Computed values

Task: estimate the r²SCAN+rVV10 result for tetragonal Na2Cr2CP2 (space group No. 139) (remark: the magnetic order is undecided).
Answer: maximum local magnetic moment 1.93 Bohr magnetons, spontaneous magnetization 0.42 T, magnitude of the spin polarisation P at the Fermi energy 78 % and energy of the lowest non-ferromagnetic order relative to the ferromagnetic state 3.7 meV per magnetic atom

Q: What does r²SCAN+rVV10 give for cubic La3Au3As4 (space group No. 220)?
A: The density ρ is 9.27 g cm⁻³, the energy above the convex hull of competing phases is 53 meV atom⁻¹ and the cohesive energy is 4.70 eV/atom.